Calculated properties

yttrium rhodium gallium germanide Y2Rh3GaGe4 (P-4m2, no. 115), neutral Rh vacancy (4-fold site), periodic cell with 30 atoms by DFT (PBEsol) → N(E) within ~0.4 eV of E_F 0.457 states/eV per atom
Pd-Sn-Pb compound Pd4SnPb (Pmn21, no. 31) by r2SCAN meta-GGA → N(E) within ~0.4 eV of E_F 0.379 states/eV per atom
Hf-Ti-Cu compound HfTiCu3 (P4/nmm, no. 129), substitutional Ta impurity at the Hf site, 1 out of 8 by r2SCAN+SOC → N(E) within ~0.4 eV of E_F 0.446 states/eV per atom
Ti-Pd-In compound Ti2Pd3In (P-3m1, no. 164), substitutional Sc impurity at the Ti site (next to 3 In, 8 Pd and 3 Ti), 1 out of 12 by r2SCAN meta-GGA → N(E) within ~0.4 eV of E_F 0.826 states/eV per atom